We ran r2SCAN on V4Rh2Pt3 (C2/m) and found that its mean Bader charge (V) is 1.11 e, its mean Bader charge (Rh) is -0.52 e and its mean Bader charge (Pt) is -1.13 e.
We ran r2SCAN on MnCo2Zn2 (R-3m) and found that its mean Bader charge (Mn) is 0.49 e, its mean Bader charge (Co) is -0.26 e and its mean Bader charge (Zn) is 0.02 e.
When SnTaS3 (Pnma) is calculated with r2SCAN+rVV10, the mean Bader charge (Sn) is 1.09 e, the mean Bader charge (Ta) is 1.97 e and the mean Bader charge (S) is -1.02 e.
When Rb3USn2S6 (C2/m) is calculated with r2SCAN+rVV10, the mean Bader charge (Rb) is 0.80 e, the mean Bader charge (U) is 2.15 e, the mean Bader charge (Sn) is 1.10 e and the mean Bader charge (S) is -1.13 e.